Calculated properties

Be2MnCo (Fm-3m) | DFT (PBEsol) | net magnetization: 0.75 Bohr magnetons per atom
NaLiH2 (P4/mmm), +2% biaxial strain in the (001) plane | DFT (PBEsol) | CBM effective mass: 0.45 m₀
intermetallic LiZr₂NiIn (Cmmm, #65) | PET-OMat-S (machine-learned potential) | V/N: 18.6 Å3/atom
Ba2ZrTiSe6 (Pmm2), at 1.5 GPa | DFT (PBE) (remark: doubtful: the k-mesh, or the interpolation on it, may be too coarse) | density of states within about 0.2 eV of the Fermi energy: 0.116 states/eV per atom
Sr2ZrGeO6 (Fm-3m) | rigid-ion Morse (force field) | V/N: 12.7 Å3/atom
KTlIn2C2 (P-6m2) | DFT (LDA) | density of states within about 0.2 eV of the Fermi energy: 0.207 states/eV per atom
Li2PtC2 (P-3m1), +1% uniaxial strain along [11-20] | RPBE | theoretical bandgap: 0.00 eV
tin germanide (SnGe) (R3̄m, #166) | DFT (PBEsol) | V/N: 28.8 Å3/atom
γ-In2S3 (P-3m1) | PBE+D3(BJ) | min. optical phonon freq. at Γ (imag. as negative): -90.33 cm^-1
potassium tin chloride (K₂SnCl₆) (Fm3̄m, #225), under an applied pressure of 1 GPa | DFT (PBEsol) | CBM effective mass: 0.40 m₀
half-Heusler YPtSb | DFT (LDA) (remark: doubtful: the gap is so narrow that the bands may be inverted) | harmonic average of the effective mass of holes over crystal directions: 0.074 m₀
rubidium lithium rhodium fluoride (Rb₂LiRhF₆) (P3̄m1, #164) | DFT (PBE) (remark: doubtful) | harmonic average of the effective mass of holes over crystal directions: 8.523 m₀